Calculated properties

crystal, symmetry, case, theory, remark, surface energy per unit area [J m-2]
Ba1 S1 Se2 (100) surface, No. 113, 10.6 Å thick layer, hybrid DFT (HSE06), -, 0.3
Bi1 In2 Ti5 (100) surface, No. 139, 6.3 Å thick layer, hybrid DFT (HSE06), doubtful: it includes the strain energy of another functional's geometry, 1.5
Li2O, Fm-3m, "(311) surface, 9.7 Å film", rigid-ion Morse (force field), -, 1.5
H1 La1 O1 (11-20) surface, No. 166, 8.0 Å thick layer, MACE-MPA-0 (machine-learned potential), -, 0.9
Rh2 Sr1 Zn2 (100) surface, No. 139, 4.3 Å thick layer, DFT (PBEsol), -, 1.2
V5Ru2, C2/m, "(001) surface, 13.1 Å film", DFT (LDA), doubtful: it includes the strain energy of another functional's geometry, 3.4
Hf3ZnO, Cmcm, "(110) surface, 6.4 Å film", DFT (r2SCAN), -, 2.1
BaAg2Al2, I4/mmm, "(100) surface, 4.4 Å film", DFT (PBEsol), -, 0.9
zinc-blende AlAs, F-43m, "(110) surface, 10.0 Å film", SevenNet-0 (machine-learned potential), -, 0.6
I1 N3 Rb2 (100) surface, No. 127, 6.2 Å thick layer, PET-OMAD-S (machine-learned potential), -, 0.1
P1 S3 Tl1 (110) surface, No. 71, 5.1 Å thick layer, DFT (r2SCAN), -, 0.1
Cr3CAs, Cmcm, "(110) surface, 8.4 Å film", DFT (r2SCAN), not the ground state; doubtful, 1.5